DFT results

| Formula | System | Functional | Remark | Result |
|---|---|---|---|---|
| cubic rocksalt (B1) Al$_{0.67}$Sc$_{0.33}$N with 8.33% gadolinium substitution on the cation sublattice | unstressed, disorder represented by a single Al$_{28}$Sc$_{16}$Gd$_4$N$_{48}$ quasirandom cell | HSE06 on r2SCAN+rVV10 geometries | the same calculation in r2SCAN+rVV10 missed its lab check | total energy difference with respect to the wurtzite phase 173.6 meV per formula unit |
| α-cristobalite SiO$_2$(101) surface with 4.9 single silanol groups per nm² | C atom (in C12H15HfO; bonded to 3 H and C; one of 2 alike) of the adsorbed product of the step O-Hf(MeCp)2(OMe)* + H2O → O-Hf(MeCp)2(OH)* + MeOH (earlier: Hf(MeCp)2Me(OMe) binds at O-H and loses Me as CH4), adsorbed at a surface density of 0.61 × 10¹⁴ per cm² | PBEsol ΔSCF on r2SCAN+rVV10 geometries | its lab check passed, but had no case like this; the product may have lower forms | carbon 1s ionisation energy referred to the adsorbate-free surface's vacuum level after calibration against a single measured line 290.64 eV |
| reaction CHCHCHCHCHCHCHCH* + O* → CHCHCHCHCHCHCCH* + OH* on the Cu(111) surface | - | rev-vdW-DF2 | this method missed its lab check | activation energy E$_a$ (reference: reactants adsorbed separately) 1.17 eV |
| cleavage of iodine from surface-bound SiI$_2$N(CH$_3$)$_2$, with SiIN(CH$_3$)$_2$ and I both staying adsorbed, on Mo$_3$Si(110) terminated by silicon | - | rev-vdW-DF2 | this method missed its lab check; the saddle has no imaginary mode on a rigid slab | activation barrier relative to the adsorbed reactant 0.14 eV |